First-principles data

[RPBE//r2SCAN+rVV10] clean Si(001)-2×1 covered by a two-atomic-layer Ge overlayer, neutral Bi atom on Si's site, surface supercell of 2.36 nm² (remark: r2SCAN+rVV10 missed its lab check; includes a rearrangement of the surface; may include the trapping of the dopant's carrier; the reference's carrier lies at the surface, so it depends on that one's depth): segregation energy from the ninth atomic layer to the third atomic layer (under a dimer row) (negative if favourable) = -0.66 eV